Within DFT (r2SCAN), the (21-30) facet of ordered Ge0.125Si0.875C (space group No. 156) is found to have a surface energy of 2.73 J/m^2.
The (110) surface of CaCoH3 (space group Pm-3m) was studied in DFT (r2SCAN) (remark: may be polar), where its surface energy equals 1.41 J/m^2.
Within DFT (r2SCAN), Ba3Be4Si4B4O21 (space group Pc) is found to have a V/N of 10.3 A^3/atom.
ThVO4Br (space group No. 12) was studied in r2SCAN+rVV10, where its theoretical E_g (direct) equals 2.16 eV.
Within the Boltzmann equation for a metal (r2SCAN, scaled by Ziman's formula, with PBEsol's spin-orbit correction), Y3Pd7Au2 (space group P4/mmm) (spin-orbit: if heavy) is found to have an electrical resistivity due to phonon scattering at 77 K in the Ziman approximation, using r2SCAN with any correction for spin-orbit interaction of 0.82 μΩ·cm.
RhPdAl2 (space group Fm-3m) (wavelength: 633, thickness: 10) was studied in DFT (PBEsol), where its minimum plasma energy over polarizations equals 6.71 eV, its second-highest principal plasma energy divided by the highest equals 1, its spectral reflectance at 633 nm equals 49 %, its Q_LSP (−ε′/ε″) at 633 nm equals 0.47, its L* equals 68 and its a* equals 7.
Within DFT (r2SCAN), the (112) facet of Tl2NiTiO6 (space group No. 14) is found to have a surface energy of 1.05 J/m^2.
TmGeO (space group No. 166) was studied in a learned potential, on a structure that the potential relaxed and DFT didn't, where its equilibrium volume V_0 from ML force field relaxation only (no DFT relaxation) equals 16.92 A^3/atom, its energy of formation ΔE_f from a machine-learned interatomic potential at the geometry optimized with that potential rather than DFT equals -2.329 eV/atom and its MLIP energy above competing phases (MLIP-relaxed structure, no DFT relaxation) equals 70 meV per atom.
Within Meep, on r2SCAN, HfTa3Ge4As4 (space group No. 99) is found to have a wire-grid PER at 365 nm of 50.8 dB and a wire-grid transmission for the passed polarisation at 365 nm of 59 %.
Within DFT (r2SCAN), Pt7Si4 (space group No. 215) is found to have a magnetic moment per atom of 0.00 Bohr magnetons per atom.
Within r2SCAN, for the best-conducting or the mean polarisation, Ta2Zn3Ga14Ge (space group No. 166) is found to have a lowest plasmon energy for the electric field along the most conductive direction or averaged over directions of 14.85 eV.
BaMg2Cd4 (space group I4/mmm) was studied in DFT (r2SCAN), where its theoretical E_gap equals 0.00 eV.